Computed values

When SrZn2Si2 [P4/nmm] is calculated with r2SCAN, the permittivity at 633 nm (ε1) is 15 and the permittivity at 633 nm (ε2) is 13.